We ran r2SCAN+rVV10 on a 3-atom Ti cluster on bare TiN(100) (lowest flat-lying form) (remark: its magnetic state differs between methods) and found that its minimum Ti–Ti distance within the cluster is 2.54 Å, its minimum distance to surface N atoms is 1.94 Å, its net Bader charge of the cluster is 1.11 e, its ms of the cluster (Hirshfeld, net) is 3.3 Bohr magnetons and its E_adh, frozen free-cluster reference (positive = bound) is 7.67 eV. When a 4-atom Ti cluster on Cu(111) (lowest flat-lying form) is calculated with r2SCAN+rVV10, the minimum Ti–Ti distance within the cluster is 2.55 Å, the minimum distance to surface Cu atoms is 2.52 Å, the net Bader charge of the cluster is 2.34 e, the ms of the cluster (Hirshfeld, net) is 0.7 Bohr magnetons and the E_adh, frozen free-cluster reference (positive = bound) is 9.53 eV. When Ti cluster with 2 atoms on Mo(110) (lowest flat-lying form) is calculated with r2SCAN+rVV10, the minimum Ti–Ti distance within the cluster is 2.98 Å, the minimum distance to surface Mo atoms is 2.49 Å, the net Bader charge of the cluster is 1.39 e, the ms of the cluster (Hirshfeld, net) is 0.0 Bohr magnetons and the E_adh, frozen free-cluster reference (positive = bound) is 8.64 eV. We ran GGA-PBEsol on 3-atom titanium cluster on the (0001) surface of titanium (lowest flat-lying form) (remark: the program warned about an electronic state; the slab's magnetism may be an artefact) and found that its minimum Ti–Ti distance within the cluster is 2.74 Å, its minimum distance to surface Ti atoms is 2.57 Å, its ms of the cluster (Hirshfeld, net) is 0.0 Bohr magnetons and its E_adh, frozen free-cluster reference (positive = bound) is 11.23 eV. We ran r2SCAN+rVV10 on Ti_6/GaN(10-10) (clean surface) (lowest flat-lying form) and found that its minimum Ti–Ti distance within the cluster is 2.78 Å, its minimum distance to surface N atoms is 1.82 Å, its net Bader charge of the cluster is 5.21 e, its ms of the cluster (Hirshfeld, net) is 8.1 Bohr magnetons and its E_adh, frozen free-cluster reference (positive = bound) is 20.18 eV. We ran GGA-PBEsol on Ti_2 on θ-TaN(0001) terminated by 1 ML NH at the next N sites (lowest form found, including any reaction with the surface) (remark: it reacts with the surface, and a lower structure may well be missing; an idealized termination) and found that its minimum Ti–Ti distance within the cluster is 2.61 Å, its minimum distance to surface N atoms is 1.86 Å, its net Bader charge of the cluster is 3.31 e, its ms of the cluster (Hirshfeld, net) is 0.0 Bohr magnetons and its E_adh, frozen free-cluster reference (positive = bound) is 11.48 eV. We ran r2SCAN+rVV10 on a 3-atom Ti cluster on graphene (lowest flat-lying form) and found that its minimum Ti–Ti distance within the cluster is 2.65 Å, its minimum distance to surface C atoms is 2.30 Å, its net Bader charge of the cluster is 2.22 e, its ms of the cluster (Hirshfeld, net) is 0.9 Bohr magnetons and its E_adh, frozen free-cluster reference (positive = bound) is 4.45 eV.